Computed values

HSE06 predicts that an O vacancy near the interface of amorphous La2O3 on amorphous SiO2 (4.9 Å into the amorphous La2O3 from interface 1, at a site bonded to 4 La) (remark: one site in one model; the glass itself may hold the carrier; includes a wider rearrangement of the stack; not converged with the cell's size; this method missed its lab check) has a Fermi level above the amorphous La2O3 VBM at which charge states +1 and 0 have equal formation energy of 3.91 eV, an E_CBM(a-La2O3) − ε(+1/0) of 0.81 eV, a Fermi level above the amorphous SiO2 VBM at which charge states +1 and 0 have equal formation energy of 6.05 eV and an E_CBM(a-SiO2) − ε(+1/0) of 1.42 eV.